{"compound": "a Si dangling bond (backed by three Si) near the interface of HfSiO4 on Si(001)", "system": "0.5 Å into the Si from interface 2, the lower (001) face of Si against HfSiO4, total charge 0, reaction: Si• + H2O → Si-OH + H", "method": "RPBE", "remark": "one path at one site in one model; the released atom ends up bonded, not free; an end point may not be fully relaxed; the path dips below its start; not checked against measurements", "energy of the initial state relative to the neutral dangling bond alone and H2O in the gas [eV]": 0.32}
{"compound": "amorphous-phase HfF4", "system": "ligand transfer F* + BBr3 → Br* + BFBr2, which hands Br to a top Hf atom (originally bonded to 6 F), 1.39 nm² cell", "method": "r2SCAN+rVV10", "remark": "this method missed its lab check on barriers; a more strongly bound state lies off this path; one site of one small amorphous model", "overall barrier (largest rise from any state to a later one, desorption included) [eV]": 0.30}
{"compound": "C on Si's site near the interface of SiO2 on the polar faces of 4H-SiC", "system": "5.2 Å into the amorphous SiO2 from interface 2, the C face, (000-1), of 4H-SiC against SiO2, at a site bonded to 4 O", "method": "r2SCAN", "remark": "one site in one model; the same calculation in HSE06 missed its lab check", "effective correlation energy U (charge 0) [eV]": 5.12}
{"compound": "heavily beryllium-doped AlAs (F-43m, 1.4×10²¹ dopant atoms/cm³ on 6.25% of the aluminum sites)", "system": "periodic array of neutral dopants, at the undoped r2SCAN lattice, no spin-orbit coupling", "method": "r2SCAN", "remark": "the same calculation in HSE06 missed its lab check", "optical effective mass of the holes [m_e]": 0.572, "unscreened plasma energy [eV]": 1.81}
{"compound": "SiF3N(CH3)2* → N(CH3)2* + SiF3* on Si/Ti-terminated Ti5Si3(0001)", "method": "r2SCAN+rVV10//rev-vdW-DF2", "remark": "not checked against measurements; run without spin, with rev-vdW-DF2's change with spin added; the program warned about an electronic state", "reaction energy (each species adsorbed separately) [eV]": -0.61}
{"compound": "ZB GaN containing 25% magnesium and 8.33% molybdenum (cation basis)", "system": "stress-free, one quasi-random Ga32Mg12Mo4N48 cell", "method": "HSE06 on r2SCAN+rVV10 geometries", "remark": "not checked against measurements", "energy relative to the wurtzite phase [meV per formula unit]": -13.1}
{"compound": "the first transition state in the aqueous cleavage of the Ge-Si bond of Ge(SiH3)(OH)2-SiH3 (a cluster model of SiGe) by HF", "system": "6 further explicit waters, etchant at 1 mol/L, associative path; at this point: Ge-F forms", "method": "ωB97M-V/SMD//B3LYP-D4", "Ge-Si Wiberg bond order (bond to the leaving group)": 0.94, "intrinsic atomic orbital charge on the central Ge [e]": 0.86, "intrinsic atomic orbital charge on the leaving Si [e]": 0.43, "Ge-F Wiberg bond order (forming bond)": 0.09}
{"compound": "V2N (divanadium nitride)", "space_group": "P-31m", "system": "silicon hopping between interstitial positions", "method": "r2SCAN", "Bader charge of Si (at the transition state) [e]": -0.28, "magnetic moment of Si (at the transition state) [μB]": 0, "relaxation volume (at the transition state) [Å³]": 13.6, "shortest Si-V distance (at the transition state) [Å]": 2.10, "shortest Si-N distance (at the transition state) [Å]": 2.57}
{"compound": "zinc-blende gallium arsenide", "space_group": "F-43m", "system": "N_{As}–Te_{As} center, charge +1, Cs symmetry, local vibrational mode: the 3rd highest of 3", "method": "RPBE at r2SCAN's lattice", "harmonic wavenumber (64-site cell, one k-point) [cm-1]": 428}
{"compound": "six-coordinate site of α-AlF3(01-12)", "system": "ligand transfer F* + NbCl5 → Cl* + NbFCl4, which hands Cl to a top Al atom (originally bonded to 6 F), 1.92 nm² cell", "method": "rev-vdW-DF2//r2SCAN+rVV10", "remark": "r2SCAN+rVV10 missed its lab check on barriers; a higher saddle may lie on the way; a lower path may exist", "activation barrier (from the adsorbed state) [eV]": 1.18, "transition-state energy (relative to the separated reactants) [eV]": -0.28, "reverse barrier (from the adsorbed products) [eV]": 0.95}
{"compound": "gas-phase reaction Mo(MeCp)(CO)(NO) + SiF(OH)(OSiH3)2 → MoH(OSiF(OSiH3)2)(MeCp)(CO)(NO)", "system": "second reactant: a molecular model of a silanol beside a fluoride; surface modeled: silica", "method": "ωB97X-D3(BJ)", "Hirshfeld charge on the Mo in the first reactant [e]": 0.43, "H-O distance (reacting bond in the second reactant) [Å]": 0.96, "H-O Mayer bond order (reacting bond in the second reactant)": 0.93}
{"compound": "solid Zr(C11H19O2)4 (C11H19O2 has SMILES CC(C)C(=O)C=C([O-])CC(C)(C)C)", "system": "molecular crystal, space group C2/c, 2 formula units per primitive cell, hypothetical packing copied from the Hf analogue", "method": "rev-vdW-DF2", "remark": "this method missed its lab check on differences between like compounds; probably too high, as the crystal has no thermal expansion or disorder; a very soft mode may overstate the entropy and pressure", "sublimation entropy at 298 K and 1 bar [J/(mol K)]": 329}
{"compound": "clean Ir(111) single-crystal surface", "system": "ordered monolayer of the thiol C6H6S (R-SH → RS* + ½ H2, R = phenyl), 4.49 molecules per nm², 2 per cell", "method": "rev-vdW-DF2", "remark": "this kind of calculation missed its lab check; such changes were mostly too negative", "change in work function on coating [eV]": -2.07}
{"compound": "gas-phase reaction Al(CH3CH(CH3)O)(CH3)2 + Si(OH)3(Si(OH)3) → Al(CH3CH(CH3)O)(Si(OH)3)(CH3) + Si(OH)3(CH3)", "system": "second reactant: a molecular model of an oxygen vacancy, which is an Si-Si bond; surface modeled: silica", "method": "ωB97M-V//ωB97X-D3(BJ)", "remark": "not checked against measurements; another of the model's groups binds in the highest saddle, which may lie too low; a lower saddle may exist", "transition-state enthalpy at 298 K (relative to the separated reactants, singlet path, step 2 of 2) [kJ/mol]": -34.9}
{"compound": "a Si dangling bond (backed by three Si) near the interface of HfO2 on Si(001)", "system": "0.7 Å into the Si from interface 2, the lower (001) face of Si against HfO2, total charge 0, reaction: Si-H + H′2 → Si-H′ + HH′", "method": "r2SCAN+rVV10", "remark": "one path at one site in one model; the same calculation in HSE06 missed its lab check", "energy of the initial state relative to the neutral passivated site alone and H2 in the gas [eV]": -0.07, "energy of the transition state relative to the neutral passivated site alone and H2 in the gas [eV]": 1.74, "energy of the final state relative to the neutral passivated site alone and H2 in the gas [eV]": 0.29}
{"compound": "(01-12) GaF3 with one additional GaF3 unit", "system": "reaction Ga* + TMEDA(g) → Ga(TMEDA)* (TMEDA = tetramethylethylenediamine) at the added Ga atom (originally bonded to 6 F), 2.01 nm² cell", "method": "ωB97M-V//r2SCAN+rVV10", "remark": "not checked against measurements", "reaction energy of the ligand's uptake [eV]": -3.20}
{"compound": "4H-SiC", "space_group": "P63mc", "system": "Sc on Si's site next to interstitial H, in its lowest form at each charge", "method": "r2SCAN", "remark": "not checked against measurements", "transition level above valence band (0/-2) [eV]": 2.17, "pressure coefficient of the transition level's height above the valence band (0/-2) [meV/GPa]": 5, "pressure coefficient of the transition level's depth below the conduction band (0/-2) [meV/GPa]": -2}
{"compound": "first-order saddle point on the gas-phase protolysis pathway from SiH2INH2 + NH3 to SiH2(NH2)2 + HI", "system": "singlet path, step 2 of 2", "method": "ωB97X-D3(BJ)", "magnitude of the imaginary frequency [cm-1]": 203, "total Hirshfeld charge on the first reactant's atoms [e]": -0.10}
{"compound": "gaseous HMe-amd", "system": "name: N,N'-dimethylacetamidine", "method": "binary-encounter-Bethe (BEB) theory on G0W0 levels//ωB97X-D3(BJ)", "remark": "not checked against measurements", "electron energy at the peak of the ionization cross section [eV]": 75}
{"compound": "SiH4 on Si-terminated tetragonal WSi2(112) with 8.0 preadsorbed Cl atoms per nm²", "system": "1.24 nm² cell", "method": "rev-vdW-DF2", "remark": "the surface itself rearranges; the layer rearranges into a lower form than its reference; may include a further rebuilding of the surface", "Si-H bond length within the adsorbate [Å]": 1.49}
{"compound": "amorphous oxide with a metal composition of In:Ga:Zn = 5:1:3", "system": "In atom (with a share of the trapped electrons; neighbours O at 2.13, 2.17, 2.31 and 2.51 Å; nearest metal In at 2.84 Å; 1.59 Å from the defect) at an O vacancy holding one H (charge -1; as H on metal; the missing O was bonded to 2 In and 2 Zn; nearest metals In at 1.6 Å, In at 2.0 Å, Zn at 2.1 Å, Zn at 3.2 Å and Zn at 3.5 Å)", "method": "r2SCAN ΔSCF", "remark": "not checked against measurements; a learned potential made the glass; metals trap two of the electrons, and in HSE06 such forms are almost never as stable as charge +1; without the cell's charged background, about 0.2 eV higher per unit of positive charge", "core-level In 3d binding-energy shift (relative to its element's mean in the defect-free film) [eV]": 0.02}
{"compound": "Pt (platinum)", "space_group": "Fm-3m", "system": "Rh solute substituting for Pt at the 60° dislocation with Burgers vector 1/2⟨110⟩, Burgers vector 1/2⟨110⟩, line along ⟨110⟩, glide plane (111), one defect per 8.3 Å of line", "method": "PBEsol", "distance from Rh to its nearest atom (at the core) [Å]": 2.69, "Löwdin charge of Rh (at the core) [e]": 0.10, "distance of its best site from the core's centre [Å]": 5.8, "excess Voronoi volume of its best site in the clean core [%]": -1.1}
{"compound": "alpha-quartz silica", "space_group": "P3221", "system": "S_{O}–Sn_{Si} center, net spin 1 μB at charge +3 and 0 μB at charge +2, in a metastable form at charge +3", "method": "DD-r2SCAN", "remark": "it has rearranged away from the named sites; one charge is never the lowest (negative U); an unsure charge correction", "transition level above valence band (+3/+2) [eV]": 1.78, "transition level below conduction band (+3/+2) [eV]": 8.80}
{"compound": "uncovered (100) face of copper", "system": "Mo atom (bonded to 6 C) of intact adsorbed Mo(CO)6, coverage 0.99 per nm²", "method": "r2SCAN+rVV10", "remark": "at best metastable, as a reacted form is lower", "shortest bond length Mo-C [Å]": 2.00, "longest bond length Mo-C [Å]": 2.27, "height above the adsorbate-free surface's top heavy atom [Å]": 2.4}
{"compound": "free-standing 8-cation-layer (11-20) slab of hexagonal P-3m1 La2O3", "system": "indexed on a 3.9 × 3.9 × 6.1 Å cell, with 2 HF taken up on each face per 41 Å² cell", "method": "one-shot HSE06 on r2SCAN+rVV10 orbitals and geometries", "remark": "not checked against measurements; sensitive to the arrangement of H; the k-mesh can miss a band edge", "ionisation energy (mean of both faces) [eV]": 5.92, "electron affinity (mean of both faces) [eV]": 0.77, "computed band gap (counting any surface states) [eV]": 5.15}
{"compound": "otherwise H-covered Ge(001)-2×1", "system": "reaction SnH3* + H* → SnH2* + H2(g) (elimination from an adsorbed fragment; the group's H leaves with the other site's H) at neighbouring atoms of two dimers in one row (Ge-SnH3 and Ge-H), 2.56 nm² cell", "method": "HSE06-D3(BJ)//r2SCAN+rVV10 with a ωB97M-V cluster correction", "remark": "not checked against measurements", "reaction energy (to the separated products) [eV]": 0.65, "reaction energy (to the adsorbed products, before desorption) [eV]": 0.57, "desorption energy of the gaseous product [eV]": 0.08}
{"compound": "amorphous InZnO_x (In/Zn = 1/3)", "system": "O atom (bonded to 1 In and 3 Zn; 3.33 Å from the defect) at two interstitial H from a split H2 (charge 0; as one H on metal and a hydroxyl; the metals nearest to either H are Zn at 1.6 Å, Zn at 1.7 Å, Zn at 2.5 Å, Zn at 2.5 Å and In at 2.7 Å)", "method": "r2SCAN", "remark": "not checked against measurements; a learned potential made the glass; includes a lasting rearrangement of the glass; with the core hole its sign may differ", "initial-state O 1s binding-energy shift (relative to its element's mean in the defect-free film) [eV]": -0.22, "initial-state O 1s binding-energy shift (relative to the same atom without the defect) [eV]": 0.06}
{"compound": "wurtzite aluminum nitride", "space_group": "P63mc", "system": "Be_{Al}–Sc_{Al} center, charge +1, C1 symmetry", "method": "HSE06 at r2SCAN's lattice", "mean distance from Be to 3 N neighbours (for the defect's Be, 72-site cell, one k-point) [Å]": 1.687}
{"compound": "aqueous conversion of [Zr(C2O4)2(OH)(H2O)3]⁻ (dodecahedral, singlet, ligand bound by 4 carboxyl O) to [Zr(C2O4)2(OH)(H2O)2]⁻ (pentagonal bipyramidal, singlet, ligand bound by 4 carboxyl O)", "system": "balanced by liquid water; ligand, in any protonation state: oxalate", "method": "LC-ωPBE-D3(BJ)/SMD//B3LYP-D4 with no outer waters", "remark": "not checked against measurements", "standard Gibbs energy change at 25 °C [kJ/mol]": -20.2}
{"compound": "monoclinic HfO2(-111) bearing 2.3 terminal OH and 2.3 bridging OH per nm² (hydroxylated)", "system": "reaction OH* + H2O2 → OOH* + H2O (surface group's replacement), 1.31 nm² cell", "method": "rev-vdW-DF2//r2SCAN+rVV10", "remark": "not checked against measurements; the reference surface relaxed to a lower form; the surface rearranged as it relaxed", "reaction energy (from the separated reactants to the separated products) [eV]": -0.22, "reaction energy (from the separated reactants to the separated products, at the best site found) [eV]": -0.38, "reaction energy (from the separated reactants to the adsorbed products, before desorption) [eV]": -1.21, "desorption energy of the gaseous product [eV]": 0.99}
{"compound": "SiOₓ (amorphous, x = 1.5, cell formula Si44O66)", "system": "reaction Si-O + H2 → Si-H + H-O of one molecule with one Si-O bond, at one 1.62 Å bond picked as typical, with the attacked Si bonded to 3 O and 1 Si, and the leaving O to 2 Si at an angle of 148° to the bond", "method": "PBE0-D3(BJ) on r2SCAN+rVV10 geometries", "remark": "not checked against measurements; the glass is a bond-switching model", "energy of the molecule beside the bond before it reacts (relative to the free gas and the empty glass) [eV]": -0.04}
{"compound": "O-vacancy defect near the interface of an amorphous La2O3 film on amorphous SiO2", "system": "1.2 Å into the amorphous SiO2 from interface 1, total charge 0, reaction: Si-Si + H2O → Si-OH + H-Si", "method": "r2SCAN", "remark": "one path at one site in one model; the reactants have a lower arrangement; not checked against measurements", "energy of the initial state relative to the neutral site alone and H2O in the gas [eV]": -0.29}